Crystal, Functional, Remark, Result
orthorhombic CrB (111)/hexagonal TlInS2 (0001) stack, r2SCAN+rVV10 with HSE06 band edges, this method failed a lab check: a barrier's change between two metals on one substrate, E_c − E_F at the interface 0.0891 eV; E_F − E_v at the interface 0.694 eV
Fm-3m Ag(111) on P-3m1 Pr2O3(0001), r2SCAN+rVV10 with HSE06 band edges, this method failed a lab check: a barrier's change between two metals on one substrate; 4f levels left out, E_c − E_F at the interface 1.98 eV; E_F − E_v at the interface 3.22 eV
hexagonal Zr (0001)/tetragonal RbN3 (112) stack, r2SCAN+rVV10 with HSE06 band edges, this method failed a lab check: a barrier's change between two metals on one substrate, E_c − E_F at the interface 1.45 eV; E_F − E_v at the interface 4.11 eV
orthorhombic ScGe (111)/monoclinic In2Ge2O7 (111) stack, r2SCAN+rVV10 with HSE06 band edges, this method failed a lab check: a barrier's change between two metals on one substrate, E_c − E_F at the interface 0.172 eV; E_F − E_v at the interface 3.71 eV
trigonal Sc2C (0001)/cubic CaF2 (111) stack, r2SCAN+rVV10 with HSE06 band edges, this method failed a lab check: a barrier's change between two metals on one substrate, E_c − E_F at the interface 1.53 eV; E_F − E_v at the interface 7.97 eV
cubic NiAl (110)/TiO2 (100) (P42/mnm) stack, r2SCAN+rVV10 with HSE06 band edges, this method failed a lab check: a barrier's change between two metals on one substrate, E_c − E_F at the interface 0.458 eV; E_F − E_v at the interface 2.92 eV
YOF (0001)–In (101) interface, r2SCAN+rVV10 with HSE06 band edges, -, E_c − E_F at the interface 2.77 eV
fcc Rh (111)/SiO2 (101) (P41212) stack, r2SCAN+rVV10 with HSE06 band edges, this method failed a lab check: a barrier's change between two metals on one substrate, E_c − E_F at the interface 3.63 eV; E_F − E_v at the interface 3.92 eV
polar orthorhombic hafnia-structured HfO2 (210)–Zn (0001) interface, r2SCAN+rVV10 with HSE06 band edges, -, E_c − E_F at the interface 2.39 eV
monolayer ZrSe2 on Rh(100), r2SCAN+rVV10 with HSE06 band edges, "this method failed a lab check: a barrier's change between two contacts, against spectra", E_c − E_F at the interface 0.385 eV; E_F − E_v at the interface 0.658 eV
Pm-3m Ba3SnO(100) on P42/nmc ZrO2(100), r2SCAN+rVV10 with HSE06 band edges, this method failed a lab check: a barrier's change between two metals on one substrate, E_c − E_F at the interface 1.27 eV; E_F − E_v at the interface 4.42 eV
Pnma Ni2Si(001) on P-4m2 InGaSb2(112) [zincblende (110)], r2SCAN+rVV10 with HSE06 band edges, this method failed a lab check: a barrier's change between two metals on one substrate, E_c − E_F at the interface -0.109 eV; E_F − E_v at the interface 0.222 eV
ScPO4 (100)–Mo (110) interface, r2SCAN+rVV10 with HSE06 band edges, -, E_c − E_F at the interface 1.92 eV
Fm-3m LaMg3(100) on R-3m AgInO2(01-12), r2SCAN+rVV10 with HSE06 band edges, this method failed a lab check: a barrier's change between two metals on one substrate, E_c − E_F at the interface -0.293 eV; E_F − E_v at the interface 1.91 eV
cubic TiN (100)/orthorhombic Ca2Ge (100) stack, r2SCAN+rVV10 with HSE06 band edges, this method failed a lab check: a barrier's change between two metals on one substrate, E_c − E_F at the interface 0.736 eV; E_F − E_v at the interface -0.0412 eV
Pt(001) on MgWO4(010) (wolframite structure), r2SCAN+rVV10 with HSE06 band edges, -, E_c − E_F at the interface 1.61 eV
GaN covered by a-Si0.7Tb0.3O1.59N0.18, r2SCAN with hybrid band edges, a learned potential made the glass; this method failed a lab check: barrier for electrons; 4f levels left out, conduction band discontinuity (insulator relative to the semiconductor) 2.90 eV
"hexagonal WC (11-20)/cubic GaN (110) stack, lattice match 2", r2SCAN+rVV10 with HSE06 band edges, this method failed a lab check: a barrier's change between two metals on one substrate, E_c − E_F at the interface 0.861 eV; E_F − E_v at the interface 2.14 eV
BaWO4 (001)–W (110) interface, r2SCAN+rVV10 with HSE06 band edges, -, E_c − E_F at the interface 1.66 eV
face-centered cubic Ag (111)/cubic Rb2O (111) stack, r2SCAN+rVV10 with HSE06 band edges, this method failed a lab check: a barrier's change between two metals on one substrate, E_c − E_F at the interface 2.03 eV; E_F − E_v at the interface 0.721 eV
Re deposited on GaP (110), r2SCAN with HSE06 band edges, this method failed a lab check: a barrier's change between two contacts on one III–V crystal; this method failed a lab check: a barrier's change between two nitrides or other such compounds on Si or Ge, E_c − E_F at the interface 0.993 eV; E_F − E_v at the interface 1.24 eV
R3m NiS(02-21) on R-3 ZnPtF6(01-12), r2SCAN+rVV10 with HSE06 band edges, this method failed a lab check: a barrier's change between two metals on one substrate, E_c − E_F at the interface 1.34 eV; E_F − E_v at the interface 2.92 eV
PdTe2/single-layer TiS3 junction, r2SCAN+rVV10 with HSE06 band edges, "this method failed a lab check: a barrier's change between two contacts, against spectra", E_c − E_F at the interface 0.349 eV; E_F − E_v at the interface 0.766 eV
CsCl-type YbIn (110)/cubic BP (110) stack, r2SCAN+rVV10 with HSE06 band edges, this method failed a lab check: a barrier's change between two metals on one substrate, E_c − E_F at the interface 1.30 eV; E_F − E_v at the interface 0.652 eV